Calculated properties

PBEsol run on AlHfNSc2 [P4/mmm], lattice fixed to that of Sc2TiAlN finished: near-Fermi-level density of states (DOS, window half-width ≈ 0.2 eV) = 0.493 states/eV per atom, unscreened plasma energy averaged over polarisation directions = 4.263 eV, free-carrier plasma energy in the ab plane = 4.441 eV, c-axis Drude plasma frequency = 3.882 eV, (ρλ)_avg over directions = 12.79 10⁻¹⁶ Ω m², in-plane ρλ product = 11.73 10⁻¹⁶ Ω m²
rVV10 run on CSe2TaV [P3m1] finished: near-Fermi-level density of states (DOS, window half-width ≈ 0.2 eV) = 0.246 states/eV per atom, Hill shear modulus = 44.00 GPa, Hill-averaged Young's modulus = 109.0 GPa, C11 = 236.3 GPa, C12 = 49.19 GPa, C13 = 21.27 GPa
BEEF-vdW run on ordered GaP0.5Sb0.5 [R3m], +2.4% uniaxial strain parallel to [0001] finished: near-Fermi-level density of states (DOS, window half-width ≈ 0.2 eV) = 0.064 states/eV per atom, elastic strain energy = 4.750 meV per atom, uniaxial stress σ (positive in tension) = 2.529 GPa
HSE06 run on Mo2NTa [C2/m], lattice fixed to that of TaV2N finished: near-Fermi-level density of states (DOS, window half-width ≈ 0.2 eV) = 0.397 states/eV per atom, mean Fermi speed = 6.610 10⁵ m/s